First-principles data

Compound	Case	Theory	Remark	Passivation reaction energy (negative if exothermic) exchanging atoms with orthorhombic S8 and H2 molecules (Fermi level at mid-gap of 4H-SiC) [eV]	Passivation reaction energy (negative if exothermic) from H2S, releasing 1/2 H2 (Fermi level at mid-gap of 4H-SiC) [eV]
a Si dangling bond (backed by two C and one N) with added SH near the interface of nitrided SiO2 on 4H-SiC(11-20)	0.7 Å into the 4H-SiC from interface 2	HSE06	one site in one model; the site was built around H, so may be tight; a lower structure may be missing; not checked against measurements	-1.29	-0.86